Simulation summary

ωB97M-V//ωB97X-D3(BJ) predicts that the gas-phase dissociation Mg(SMe)2 → Mg(SMe) + SMe (remark: not checked against measurements) has a dissociation energy at 0 K of 3.24 eV.
B2GP-PLYP-D3(BJ)//ωB97X-D3(BJ) predicts that the splitting of a free TiCl<sub>3</sub>I molecule into neutral TiCl<sub>2</sub>I and Cl fragments (remark: not checked against measurements) has a dissociation energy at 0 K of 4.10 eV.
ωB97M-V//ωB97X-D3(BJ) gives the gas-phase dissociation TaCl(OH) → TaCl + OH (remark: not checked against measurements; includes a large, rough spin-orbit shift; a ground state's spin is unsure) a dissociation energy at 0 K of 5.42 eV.
ωB97M-V//ωB97X-D3(BJ) gives the gas-phase dissociation AsH2(OMe) → AsH2 + OCH3 (remark: not checked against measurements) a dissociation energy at 0 K of 2.77 eV.
ωB97M-V//ωB97X-D3(BJ) gives the gas-phase dissociation B(OH) → B + OH (remark: not checked against measurements) a dissociation energy at 0 K of 6.85 eV.
B2GP-PLYP-D3(BJ)//ωB97X-D3(BJ) gives the gas-phase dissociation Mg(vinyl)2 → Mg(vinyl) + C2H3 (remark: not checked against measurements) a dissociation energy at 0 K of 3.04 eV.
r2SCAN-D4//ωB97X-D3(BJ) gives the splitting of a free CF<sub>2</sub>Cl<sub>2</sub> molecule into neutral CF<sub>2</sub>Cl and Cl fragments (remark: not checked against measurements) a dissociation energy at 0 K of 3.32 eV.
CCSD(T)//ωB97X-D3(BJ) predicts that the splitting of a free MgI(NH<sub>2</sub>) molecule into neutral Mg(NH<sub>2</sub>) and I fragments (remark: not checked against measurements) has a dissociation energy at 0 K of 3.49 eV.
B2GP-PLYP-D3(BJ)//ωB97X-D3(BJ) gives the splitting of a free MoO<sub>2</sub>Cl molecule into neutral MoOCl and O fragments (remark: not checked against measurements) a dissociation energy at 0 K of 6.49 eV.
B2GP-PLYP-D3(BJ)//ωB97X-D3(BJ) predicts that the gas-phase dissociation AlMeCl → AlCl + CH3 (remark: not checked against measurements) has a dissociation energy at 0 K of 1.44 eV.
PBE0-D3(BJ)//ωB97X-D3(BJ) predicts that the gas-phase dissociation RuF2(NH2) → RuF2 + NH2 (remark: not checked against measurements; a ground state's spin is unsure) has a dissociation energy at 0 K of 2.07 eV.
CCSD(T)//ωB97X-D3(BJ) gives the removal of OH from gaseous SnF(OH)<sub>3</sub> to leave SnF(OH)<sub>2</sub> (remark: not checked against measurements) a dissociation energy at 0 K of 3.84 eV.
PBE0-D3(BJ)//ωB97X-D3(BJ) predicts that the gas-phase dissociation AlCl2(OSiMe3) → AlCl(OSiMe3) + Cl (remark: not checked against measurements) has a dissociation energy at 0 K of 4.90 eV.
B2GP-PLYP-D3(BJ)//ωB97X-D3(BJ) gives the gas-phase dissociation BMe2Cl → BMeCl + CH3 (remark: not checked against measurements) a dissociation energy at 0 K of 4.39 eV.
ωB97M-V//ωB97X-D3(BJ) gives the gas-phase dissociation Ir(EtCp)(C2H4) → Ir(EtCp) + C2H4 (remark: not checked against measurements) a dissociation energy at 0 K of 2.94 eV.
ωB97M-V//ωB97X-D3(BJ) gives the loss of one In atom from In(NH<sub>3</sub>) to give NH<sub>3</sub> in the gas phase (remark: not checked against measurements) a dissociation energy at 0 K of 0.24 eV.
ωB97M-V//ωB97X-D3(BJ) predicts that the splitting of a free HSCH<sub>2</sub>CH<sub>2</sub>SH molecule into neutral HSCH<sub>2</sub>CH<sub>2</sub>S and H fragments (parent molecule: 1,2-ethanedithiol) (remark: not checked against measurements) has a dissociation energy at 0 K of 3.68 eV.
r2SCAN-D4//ωB97X-D3(BJ) gives the gas-phase dissociation MoO(NMe2)2 → Mo(NMe2)2 + O (remark: not checked against measurements) a dissociation energy at 0 K of 6.79 eV.
B2GP-PLYP-D3(BJ)//ωB97X-D3(BJ) gives the gas-phase dissociation ZnCl(acac) → ZnCl + acac (acac: acetylacetonato) (remark: not checked against measurements) a dissociation energy at 0 K of 4.26 eV.
B2GP-PLYP-D3(BJ)//ωB97X-D3(BJ) predicts that the gas-phase dissociation Ir(allyl)(CO)2 → Ir(allyl)(CO) + CO (remark: not checked against measurements) has a dissociation energy at 0 K of 2.62 eV.
PBE0-D3(BJ)//ωB97X-D3(BJ) gives the gas-phase dissociation Si(NH2)(NMe2)2 → Si(NH2)(NMe2) + NMe2 (remark: not checked against measurements) a dissociation energy at 0 K of 1.89 eV.
CCSD(T)//ωB97X-D3(BJ) gives the gas-phase dissociation Rh(chd) → Rh + chd (chd: 1,3-cyclohexadiene) (remark: not checked against measurements; some of this molecule's thresholds have a large triples correction; a ground state's spin is unsure; an atom's spin-orbit lowering may be too small) a dissociation energy at 0 K of 2.13 eV.
r2SCAN-D4//ωB97X-D3(BJ) predicts that the gas-phase dissociation AlMe2(SH) → AlMe(SH) + CH3 (remark: not checked against measurements) has a dissociation energy at 0 K of 3.23 eV.
B2GP-PLYP-D3(BJ)//ωB97X-D3(BJ) predicts that the gas-phase dissociation WCl5(NCO) → WCl4(NCO) + Cl (remark: not checked against measurements) has a dissociation energy at 0 K of 2.45 eV.